Relaxed structures from a DFT study of a Si vacancy near the interface of SiO2 on 4H-SiC(1-100)

They can include metastable forms and reference structures, such as a clean host or a free molecule. Learned potentials proposed many of the starting structures, and made any amorphous part.

A periodic cell (C80H4O69Si111, charge +1, net moment 1 μB), relaxed in HSE06:
264
Lattice="12.3112 0 0 0 10.0772 0 -0.1149 0.7693 25.09" pbc="T T T"
Si 7.63 5.158 0.178
Si 4.524 5.295 0.192
C 7.771 7.052 0.227
C 4.625 7.201 0.19
H 3.08 10.03 0.215
Si 10.764 5.129 0.345
Si 1.489 5.294 0.339
C 1.502 7.191 0.275
C 10.74 7.03 0.387
Si 3.039 2.782 1.134
C 9.154 4.461 1.084
C 6.08 4.603 1.08
Si 6.195 7.742 1.107
Si 9.177 2.59 1.15
Si -0.006 2.65 1.192
Si 6.064 2.774 1.208
C 12.303 4.529 1.196
C 3.045 4.674 1.207
Si 9.209 7.713 1.244
Si 12.283 7.745 1.213
Si 3.073 7.761 1.165
C 3.096 9.633 1.237
C 6.39 9.638 1.346
C 12.216 9.625 1.252
C 9.028 9.608 1.399
C 4.584 2.092 2.042
Si 1.518 0.181 2.079
Si 4.67 0.181 2.083
C 10.714 2.046 2.082
C 1.543 2.076 2.051
O 7.591 2.391 2.114
Si 10.689 0.142 2.175
C 7.695 9.709 2.173
Si 6.104 5.218 2.908
Si 9.198 5.159 2.909
C 3.061 7.126 2.943
C 6.146 7.091 2.889
Si 3.048 5.242 2.971
Si 12.291 5.187 2.966
C 9.22 7.044 2.97
C 12.293 7.082 2.965
C 7.677 9.578 3.696
Si 1.52 2.693 3.833
Si 4.565 2.703 3.827
Si 10.748 2.685 3.836
C 4.587 4.586 3.823
C 7.65 4.584 3.805
C 10.735 4.561 3.819
Si 1.519 7.73 3.847
Si 4.605 7.732 3.812
Si 7.673 7.68 3.821
C 1.511 9.617 3.843
C 4.6 9.62 3.833
Si 7.652 2.736 3.863
C 1.517 4.58 3.855
Si 10.755 7.693 3.86
C 10.749 9.584 3.897
Si 9.187 0.144 4.692
Si -0.02 0.161 4.745
Si 3.054 0.166 4.72
Si 6.156 0.152 4.664
C 3.048 2.062 4.71
C 6.134 2.056 4.651
C 9.183 2.052 4.668
C 12.282 2.058 4.707
Si 1.509 5.21 5.63
Si 4.589 5.213 5.601
Si 7.667 5.213 5.601
Si 10.741 5.202 5.604
C 1.516 7.102 5.62
C 4.601 7.105 5.587
C 7.674 7.095 5.598
C 10.751 7.088 5.622
C 6.155 9.615 6.446
Si 3.044 2.689 6.48
Si 6.136 2.684 6.453
Si 9.204 2.683 6.481
Si 12.278 2.688 6.484
C 3.055 4.578 6.501
C 6.126 4.57 6.459
C 9.207 4.569 6.476
C 12.27 4.575 6.498
Si -0.026 7.721 6.516
Si 3.061 7.724 6.497
Si 6.14 7.727 6.476
Si 9.211 7.723 6.494
C -0.025 9.609 6.506
C 3.052 9.612 6.485
C 9.199 9.613 6.471
C 4.599 2.058 7.308
C 7.667 2.059 7.339
Si 4.603 10.241 7.339
C 1.497 2.061 7.352
C 10.745 2.067 7.374
Si 1.511 10.244 7.383
Si 7.676 10.243 7.363
Si 10.746 10.245 7.381
Si 6.125 5.208 8.233
C 6.148 7.101 8.239
Si 3.055 5.207 8.289
Si 9.212 5.21 8.262
Si 12.263 5.209 8.285
C -0.035 7.1 8.291
C 3.064 7.101 8.274
C 9.213 7.104 8.263
Si 1.488 2.682 9.123
Si 4.6 2.689 9.07
Si 7.667 2.693 9.114
C 1.49 4.571 9.145
C 7.659 4.579 9.086
Si 4.627 7.717 9.141
Si 7.678 7.733 9.149
C 4.607 9.601 9.103
C 7.685 9.618 9.13
Si 10.751 2.696 9.175
C 4.612 4.578 9.158
C 10.728 4.588 9.203
Si 1.516 7.727 9.158
Si 10.732 7.732 9.184
C 1.505 9.613 9.153
C 10.754 9.622 9.159
C 3.058 2.031 9.894
C 6.114 2.055 9.943
C 9.197 2.065 10.005
Si 3.068 10.212 9.998
Si 6.134 10.25 9.982
Si 9.219 10.259 10.037
C -0.016 2.081 10.092
Si -0.024 10.254 10.077
Si 7.65 5.222 10.836
Si 1.482 5.221 10.914
C 1.52 7.112 10.928
C 4.671 7.101 10.921
C 7.683 7.121 10.928
Si 4.652 5.207 10.974
Si 10.718 5.243 11.014
C 10.71 7.137 10.986
Si 3.04 2.687 11.594
Si 6.07 2.665 11.698
C 3.036 4.575 11.727
C 6.142 9.668 11.744
Si 9.211 2.674 11.779
C 6.21 4.537 11.84
C 9.12 4.552 11.77
Si -0.031 7.748 11.804
Si 3.114 7.684 11.766
Si 6.179 7.795 11.825
C 3.081 9.556 11.776
C 9.225 9.686 11.824
Si -0.012 2.739 11.911
C -0.046 4.635 11.917
Si 9.174 7.809 11.869
C -0.019 9.613 11.872
C 1.618 2.039 12.633
C 4.518 2.081 12.572
C 7.606 2.113 12.617
Si 4.596 10.27 12.635
C 10.737 2.077 12.696
Si 1.574 10.21 12.673
Si 7.651 10.325 12.654
Si 10.764 10.284 12.783
O 8.696 4.934 13.12
O 3.285 6.913 13.216
O 12.231 7.087 13.301
Si 2.988 5.324 13.434
Si 7.157 4.438 13.506
O 6.388 7.503 13.45
O 8.969 7.563 13.497
Si 0.079 5.493 13.608
H 10.668 2.47 13.72
O 2.124 2.517 13.911
O 7.317 2.825 13.854
H 4.636 9.818 14.04
Si 3.763 2.771 14.106
O 1.564 5.238 14.173
O 1.738 9.702 14.2
O 7.611 9.727 14.168
O 4.002 4.394 14.302
Si 7.657 8.102 14.326
O 10.826 9.838 14.358
O 6.636 5.117 14.837
O 11.392 5.075 14.802
O 4.191 2.09 15.477
Si 1.767 9.009 15.656
O 2.791 7.746 15.751
O 7.656 7.847 15.921
Si 11.19 9.435 15.891
O 0.24 8.549 15.957
Si 11.342 4.696 16.373
Si 6.11 5.172 16.362
O 5.077 6.42 16.445
O 11.012 3.116 16.482
O 9.958 8.704 16.602
O 2.297 10.118 16.724
O 11.516 0.641 16.797
Si 3.993 7.536 16.831
Si 4.203 2.851 16.907
O 5.49 3.798 16.942
O 2.96 3.863 17.105
O 0.457 4.942 17.137
O 10.136 5.482 17.085
O 4.631 9.035 17.083
O 7.431 5.287 17.232
Si 8.507 8.382 17.233
Si 11.698 2.05 17.485
O 0.933 2.442 17.73
Si 3.6 10.166 17.696
Si 1.536 3.941 17.842
O 4.197 1.581 17.916
Si 8.799 5.562 17.989
O 7.791 9.669 17.968
O 3.278 7.121 18.23
O 8.667 7.166 18.328
O 11.041 2.146 18.951
O 8.879 4.404 19.139
O 3.187 9.626 19.168
O 1.805 4.358 19.38
Si 8.012 10.248 19.499
Si 3.327 8.056 19.551
O 9.576 9.821 19.665
O 7.889 1.832 19.782
O 4.788 7.823 20.191
Si 8.55 3.3 20.303
O 11.679 8.215 20.434
Si 11.269 2.212 20.549
O 2.067 7.674 20.461
O 6.992 9.375 20.47
Si 10.651 9.433 20.797
Si 1.207 4.375 20.876
O 0.187 3.133 21.034
O 11.498 0.707 21.111
O 9.895 2.864 21.098
O 0.41 5.781 21.076
Si 0.618 7.389 21.095
Si 6.08 8.154 21.087
O 6.89 6.759 21.306
O 7.773 4.248 21.419
O 2.436 4.169 21.957
O 9.656 9.056 22.01
Si 7.774 5.701 22.163
O 9.204 6.487 22.395
O 5.467 8.509 22.541
O 0.684 7.904 22.616
Si 9.343 7.953 23.105
O 2.937 9.117 23.232
Si 2.748 4.518 23.501
O 7.293 5.46 23.716
Si 1.4 8.833 23.694
Si 4.483 9.002 23.691
O 0.661 10.302 23.728
O 4.095 5.435 23.778
O 1.463 5.415 23.94
O 7.706 1.043 23.971
H 10.733 5.499 24.02
O 7.971 8.284 23.96
O 5.019 10.534 23.988
O 10.625 8.154 24.087
O 10.387 1.042 24.157
O 2.894 3.27 24.581
Si 6.272 1.126 24.737
Si 11.95 1.063 24.655
O -0.067 2.674 24.806
Si 8.989 1.339 24.919
O 6.113 2.753 24.905

A periodic cell (C80H4O69Si111), relaxed in HSE06:
264
Lattice="12.3112 0 0 0 10.0772 0 -0.1149 0.7693 25.09" pbc="T T T"
Si 7.631 5.164 0.19
Si 4.528 5.301 0.198
C 7.77 7.054 0.214
C 4.63 7.194 0.195
H 3.082 10.029 0.216
Si 1.487 5.298 0.344
C 1.499 7.193 0.281
Si 10.758 5.134 0.356
C 10.726 7.023 0.404
Si 3.04 2.782 1.143
C 9.152 4.46 1.096
C 6.08 4.6 1.084
Si 6.225 7.771 1.133
Si 9.178 2.587 1.154
Si 12.304 2.651 1.199
Si 6.066 2.768 1.211
C 12.304 4.53 1.2
C 3.044 4.674 1.209
Si 12.269 7.744 1.214
Si 3.081 7.759 1.165
C 3.098 9.632 1.238
Si 9.174 7.743 1.264
C 6.365 9.635 1.341
C 12.215 9.627 1.253
C 9.057 9.607 1.389
C 4.581 2.095 2.047
Si 1.518 0.178 2.077
Si 4.681 0.178 2.077
C 1.543 2.075 2.056
C 10.718 2.051 2.09
O 7.589 2.372 2.118
Si 10.68 0.143 2.17
C 7.699 9.474 2.167
Si 6.102 5.222 2.911
Si 9.197 5.165 2.915
C 3.057 7.128 2.946
C 6.125 7.082 2.897
Si 3.048 5.245 2.972
Si 12.289 5.191 2.969
C 9.233 7.035 2.977
C 12.293 7.085 2.969
C 7.677 9.587 3.73
Si 1.519 2.693 3.835
Si 4.564 2.705 3.827
Si 10.748 2.689 3.838
C 4.583 4.584 3.827
C 7.648 4.579 3.806
C 10.738 4.562 3.824
Si 1.518 7.732 3.843
Si 4.608 7.732 3.81
Si 7.672 7.729 3.754
C 1.51 9.62 3.845
C 4.604 9.623 3.836
Si 7.65 2.732 3.86
C 1.516 4.581 3.857
Si 10.749 7.694 3.856
C 10.745 9.589 3.9
Si 9.172 0.147 4.689
Si 3.057 0.167 4.715
Si 6.17 0.155 4.661
Si 12.286 0.162 4.74
C 3.046 2.063 4.714
C 6.128 2.062 4.655
C 9.187 2.059 4.672
C 12.282 2.06 4.712
Si 1.508 5.212 5.628
Si 4.589 5.216 5.598
Si 7.666 5.223 5.593
Si 10.739 5.206 5.602
C 1.515 7.104 5.623
C 4.599 7.108 5.591
C 7.673 7.093 5.58
C 10.752 7.091 5.626
Si 6.134 2.687 6.447
Si 3.044 2.69 6.478
Si 9.204 2.686 6.474
Si 12.277 2.689 6.482
C 3.054 4.58 6.503
C 6.126 4.572 6.46
C 9.206 4.571 6.477
C 12.27 4.577 6.5
Si -0.029 7.723 6.512
Si 3.062 7.726 6.494
Si 6.151 7.726 6.461
Si 9.199 7.722 6.478
C -0.025 9.611 6.507
C 3.051 9.614 6.486
C 6.154 9.617 6.45
C 9.2 9.614 6.476
C 4.599 2.059 7.31
C 7.666 2.061 7.339
Si 4.605 10.24 7.334
C 1.496 2.063 7.355
C 10.744 2.068 7.376
Si 1.51 10.245 7.378
Si 7.675 10.244 7.356
Si 10.743 10.245 7.377
Si 6.126 5.212 8.226
C 6.148 7.104 8.237
Si 3.055 5.21 8.285
Si 9.21 5.214 8.255
Si 12.262 5.211 8.281
C -0.035 7.102 8.293
C 3.063 7.103 8.276
C 9.212 7.107 8.261
Si 1.487 2.683 9.12
Si 4.6 2.691 9.065
Si 7.666 2.694 9.108
C 1.489 4.573 9.147
C 7.659 4.581 9.086
Si 4.628 7.719 9.135
Si 7.678 7.734 9.143
C 4.606 9.603 9.104
C 7.684 9.62 9.131
Si 10.749 2.698 9.17
C 4.612 4.58 9.159
C 10.727 4.59 9.204
Si 1.515 7.728 9.154
Si 10.729 7.734 9.177
C 1.504 9.615 9.154
C 10.754 9.624 9.161
C 3.058 2.033 9.894
C 6.114 2.057 9.943
C 9.196 2.067 10.005
Si 3.068 10.213 9.993
Si 6.134 10.251 9.978
Si 9.218 10.261 10.033
C -0.016 2.083 10.093
Si -0.025 10.256 10.073
Si 7.65 5.224 10.831
Si 1.481 5.223 10.911
C 1.519 7.113 10.93
C 4.67 7.103 10.922
C 7.683 7.123 10.928
Si 4.651 5.209 10.968
Si 10.716 5.245 11.009
C 10.71 7.139 10.986
Si 3.04 2.688 11.591
Si 6.071 2.667 11.693
C 3.036 4.577 11.728
C 6.142 9.67 11.744
Si 9.21 2.676 11.775
C 6.209 4.539 11.839
C 9.12 4.555 11.77
Si -0.032 7.75 11.801
Si 3.114 7.685 11.763
Si 6.179 7.797 11.821
C 3.08 9.558 11.777
C 9.224 9.687 11.824
Si -0.013 2.74 11.908
C -0.047 4.637 11.918
Si 9.174 7.811 11.865
C -0.019 9.614 11.872
C 1.617 2.041 12.632
C 4.517 2.084 12.572
C 7.605 2.116 12.617
Si 4.596 10.271 12.632
C 10.736 2.079 12.696
Si 1.574 10.212 12.67
Si 7.651 10.328 12.65
Si 10.764 10.286 12.78
O 8.696 4.936 13.122
O 3.284 6.915 13.216
O 12.23 7.089 13.301
Si 2.987 5.326 13.43
Si 7.155 4.439 13.5
O 6.389 7.507 13.452
O 8.97 7.566 13.498
Si 0.08 5.495 13.605
H 10.667 2.472 13.719
O 2.123 2.518 13.912
O 7.317 2.828 13.855
H 4.635 9.823 14.038
Si 3.761 2.773 14.102
O 1.564 5.24 14.173
O 1.736 9.708 14.201
O 7.611 9.732 14.168
O 3.999 4.397 14.303
Si 7.659 8.107 14.323
O 10.826 9.841 14.358
O 6.633 5.117 14.834
O 11.397 5.08 14.806
O 4.189 2.094 15.476
O 2.792 7.75 15.749
Si 1.768 9.012 15.654
O 7.659 7.852 15.92
Si 11.191 9.438 15.889
O 0.241 8.551 15.958
Si 11.346 4.698 16.376
Si 6.111 5.173 16.358
O 5.079 6.422 16.446
O 11.018 3.118 16.483
O 9.961 8.707 16.606
O 2.299 10.118 16.725
O 11.52 0.645 16.793
Si 3.994 7.539 16.83
Si 4.203 2.853 16.906
O 5.491 3.8 16.942
O 2.961 3.865 17.11
O 0.46 4.943 17.143
O 10.14 5.482 17.089
O 4.633 9.037 17.079
O 7.436 5.287 17.224
Si 8.509 8.383 17.234
Si 11.701 2.051 17.487
O 0.937 2.443 17.731
Si 3.603 10.167 17.697
O 4.199 1.582 17.913
Si 1.539 3.942 17.851
Si 8.799 5.559 17.99
O 7.793 9.668 17.973
O 3.275 7.126 18.227
O 8.668 7.163 18.325
O 11.043 2.145 18.951
O 8.875 4.397 19.134
O 3.192 9.626 19.168
O 1.811 4.357 19.387
Si 8.017 10.241 19.51
Si 3.335 8.055 19.555
O 9.582 9.818 19.664
O 7.891 1.827 19.785
O 4.802 7.82 20.172
Si 8.548 3.299 20.309
O 11.691 8.217 20.426
O 2.076 7.673 20.462
O 6.997 9.367 20.474
Si 11.271 2.211 20.551
Si 10.656 9.428 20.802
Si 1.212 4.377 20.887
O 0.189 3.135 21.028
O 11.502 0.705 21.105
O 9.898 2.865 21.095
O 0.415 5.785 21.074
Si 0.626 7.393 21.103
Si 6.08 8.146 21.098
O 6.888 6.75 21.308
O 7.771 4.248 21.416
O 2.437 4.168 21.965
O 9.663 9.043 22.005
Si 7.778 5.7 22.174
O 9.213 6.481 22.376
O 5.444 8.5 22.533
O 0.686 7.913 22.617
Si 9.341 7.944 23.109
O 2.936 9.12 23.237
Si 2.75 4.519 23.515
O 7.307 5.452 23.722
Si 1.402 8.838 23.707
Si 4.484 8.999 23.709
O 0.657 10.304 23.727
O 4.099 5.427 23.782
O 1.464 5.42 23.94
O 7.948 8.252 23.926
O 7.706 1.043 23.991
H 10.726 5.493 24.032
O 5.026 10.534 23.971
O 10.389 1.058 24.137
O 10.609 8.153 24.097
O 2.888 3.267 24.587
Si 11.943 1.065 24.659
Si 6.266 1.123 24.756
O -0.063 2.676 24.811
Si 8.997 1.333 24.934
O 6.104 2.759 24.899

A periodic cell (C80H4O69Si111, net moment 2 μB), relaxed in HSE06:
264
Lattice="12.3112 0 0 0 10.0772 0 -0.1149 0.7693 25.09" pbc="T T T"
Si 7.627 5.153 0.201
Si 4.533 5.294 0.201
C 7.773 7.053 0.234
C 4.632 7.203 0.196
H 3.085 10.029 0.219
Si 10.763 5.126 0.339
Si 1.493 5.293 0.343
C 1.513 7.185 0.279
C 10.752 7.037 0.396
Si 9.578 2.687 0.818
Si 3.046 2.778 1.142
C 9.147 4.495 1.1
C 6.069 4.602 1.083
Si 6.202 7.749 1.114
Si 0.02 2.643 1.172
C 0.002 4.533 1.19
C 3.048 4.674 1.207
Si 9.215 7.718 1.25
Si 12.29 7.744 1.216
Si 3.079 7.76 1.169
C 3.102 9.628 1.24
Si 6.071 2.758 1.256
C 12.232 9.614 1.259
C 6.393 9.642 1.353
C 9.036 9.614 1.404
C 1.561 2.078 2.049
C 4.553 2.095 2.049
Si 1.525 0.186 2.078
Si 4.67 0.193 2.086
C 10.798 2.034 2.079
Si 10.7 0.15 2.17
O 7.382 2.353 2.209
C 7.701 9.711 2.175
Si 9.18 5.15 2.906
Si 6.104 5.216 2.905
C 3.06 7.126 2.947
C 6.143 7.093 2.895
Si 3.046 5.239 2.97
Si 12.287 5.183 2.958
C 9.216 7.044 2.977
C 12.292 7.08 2.969
C 7.673 9.583 3.7
Si 1.513 2.691 3.826
Si 4.556 2.698 3.83
Si 7.608 2.724 3.824
Si 10.735 2.68 3.811
C 4.583 4.586 3.827
C 7.64 4.584 3.816
C 10.729 4.559 3.812
Si 1.516 7.731 3.844
Si 4.605 7.735 3.812
Si 7.672 7.685 3.82
C 1.51 9.619 3.846
C 4.597 9.622 3.839
C 1.513 4.579 3.855
Si 10.75 7.694 3.856
C 10.749 9.585 3.898
Si 3.05 0.17 4.72
Si 6.15 0.163 4.667
Si 9.183 0.154 4.681
Si 12.287 0.165 4.74
C 3.036 2.064 4.72
C 6.109 2.06 4.69
C 9.165 2.057 4.651
C 12.272 2.061 4.707
Si 1.503 5.209 5.625
Si 4.585 5.212 5.599
Si 7.659 5.21 5.594
Si 10.734 5.199 5.593
C 1.512 7.102 5.623
C 4.596 7.106 5.592
C 7.668 7.096 5.603
C 10.747 7.087 5.624
Si 3.036 2.689 6.481
Si 6.122 2.684 6.458
Si 9.193 2.682 6.458
Si 12.27 2.688 6.475
C 3.049 4.579 6.505
C 6.119 4.572 6.467
C 9.201 4.57 6.475
C 12.264 4.576 6.497
Si 3.057 7.725 6.495
Si 6.136 7.728 6.475
Si 9.205 7.724 6.488
Si 12.279 7.721 6.511
C -0.029 9.609 6.507
C 3.047 9.613 6.49
C 6.149 9.615 6.452
C 9.195 9.615 6.469
C 4.587 2.06 7.323
C 7.662 2.061 7.341
Si 4.598 10.243 7.339
C 1.488 2.062 7.357
C 10.735 2.068 7.37
Si 1.504 10.245 7.38
Si 7.671 10.245 7.357
Si 10.74 10.247 7.374
Si 6.12 5.21 8.231
C 6.143 7.102 8.244
Si 3.049 5.208 8.286
Si 9.207 5.21 8.254
Si 12.257 5.209 8.278
C 3.059 7.101 8.278
C 9.208 7.105 8.264
C 12.271 7.101 8.292
Si 1.48 2.682 9.121
Si 4.592 2.69 9.073
Si 7.663 2.693 9.108
C 1.483 4.572 9.147
C 7.654 4.58 9.088
Si 4.622 7.718 9.141
Si 7.674 7.734 9.146
C 4.601 9.601 9.107
C 7.68 9.619 9.132
Si 10.743 2.696 9.166
C 4.606 4.579 9.164
C 10.722 4.588 9.203
Si 1.51 7.727 9.155
Si 10.726 7.733 9.179
C 1.499 9.613 9.155
C 10.749 9.623 9.159
C 3.049 2.032 9.9
C 6.109 2.056 9.945
C 9.192 2.066 10.006
Si 3.062 10.213 9.996
Si 6.13 10.251 9.98
Si 9.214 10.26 10.033
C -0.023 2.082 10.093
Si -0.03 10.255 10.073
Si 7.646 5.223 10.832
Si 1.476 5.222 10.912
C 1.514 7.112 10.931
C 4.665 7.102 10.926
C 7.678 7.122 10.93
Si 4.646 5.208 10.972
Si 10.712 5.243 11.009
C 10.706 7.138 10.986
Si 3.033 2.688 11.595
Si 6.066 2.666 11.695
C 3.03 4.576 11.73
C 6.138 9.669 11.746
Si 9.206 2.675 11.776
C 6.205 4.538 11.841
C 9.116 4.553 11.77
Si -0.036 7.748 11.802
Si 3.109 7.684 11.766
Si 6.175 7.796 11.824
C 3.076 9.557 11.779
C 9.22 9.686 11.825
Si -0.019 2.739 11.909
C -0.052 4.635 11.919
Si 9.17 7.81 11.866
C -0.024 9.614 11.873
C 1.611 2.04 12.636
C 4.513 2.083 12.573
C 7.601 2.115 12.618
Si 4.591 10.271 12.634
C 10.731 2.078 12.698
Si 1.569 10.211 12.672
Si 7.647 10.327 12.652
Si 10.759 10.284 12.781
O 8.693 4.935 13.122
O 3.278 6.914 13.219
O 12.225 7.088 13.302
Si 2.981 5.325 13.432
Si 7.153 4.437 13.501
O 6.385 7.507 13.454
O 8.967 7.565 13.499
Si 0.074 5.494 13.607
H 10.662 2.47 13.721
O 2.118 2.515 13.917
O 7.315 2.827 13.857
H 4.632 9.821 14.04
Si 3.758 2.773 14.105
O 1.557 5.239 14.175
O 1.733 9.705 14.201
O 7.609 9.731 14.169
O 3.994 4.396 14.305
Si 7.656 8.107 14.325
O 10.823 9.837 14.359
O 6.63 5.116 14.833
O 11.392 5.079 14.808
O 4.191 2.094 15.477
Si 1.767 9.011 15.656
O 2.792 7.749 15.752
O 7.658 7.852 15.922
Si 11.191 9.436 15.89
O 0.24 8.549 15.96
Si 11.345 4.697 16.379
Si 6.112 5.173 16.359
O 5.082 6.424 16.446
O 11.015 3.118 16.488
O 9.961 8.705 16.608
O 2.299 10.119 16.724
O 11.519 0.645 16.791
Si 3.996 7.54 16.83
Si 4.204 2.854 16.906
O 5.491 3.802 16.944
O 2.96 3.865 17.105
O 0.46 4.942 17.143
O 10.142 5.484 17.095
O 4.634 9.039 17.078
O 7.439 5.285 17.221
Si 8.509 8.383 17.236
Si 11.701 2.05 17.487
O 0.937 2.442 17.728
Si 3.602 10.168 17.696
Si 1.54 3.941 17.849
O 4.198 1.583 17.914
Si 8.799 5.559 17.993
O 7.796 9.67 17.973
O 3.283 7.125 18.228
O 8.665 7.164 18.327
O 11.046 2.139 18.953
O 8.873 4.397 19.137
O 3.19 9.627 19.166
O 1.816 4.352 19.385
Si 8.018 10.242 19.511
Si 3.332 8.056 19.555
O 9.582 9.814 19.668
O 7.894 1.827 19.789
O 4.794 7.826 20.186
Si 8.55 3.299 20.314
O 11.684 8.212 20.441
O 2.066 7.672 20.451
O 6.996 9.366 20.471
Si 11.274 2.208 20.554
Si 10.653 9.427 20.81
Si 1.218 4.372 20.885
O 0.197 3.127 21.026
O 11.501 0.703 21.11
O 9.902 2.866 21.095
O 0.413 5.776 21.066
Si 0.623 7.383 21.102
Si 6.082 8.145 21.098
O 6.883 6.745 21.304
O 7.774 4.248 21.421
O 2.444 4.171 21.962
O 9.654 9.05 22.013
Si 7.774 5.7 22.178
O 9.203 6.493 22.376
O 5.468 8.503 22.542
O 0.703 7.888 22.619
Si 9.346 7.948 23.117
O 2.952 9.106 23.229
Si 2.757 4.521 23.513
O 7.303 5.462 23.725
Si 1.418 8.818 23.702
Si 4.496 9.004 23.706
O 0.675 10.278 23.719
O 4.099 5.446 23.777
O 1.468 5.417 23.938
O 7.72 1.068 23.986
H 10.727 5.558 24
O 7.969 8.276 23.96
O 5.043 10.531 23.987
O 10.629 8.15 24.09
O 10.412 0.987 24.161
O 2.905 3.273 24.582
Si 11.971 1.038 24.659
Si 6.282 1.146 24.753
O 0.013 2.632 24.796
Si 9.017 1.35 24.926
O 6.082 2.759 24.922
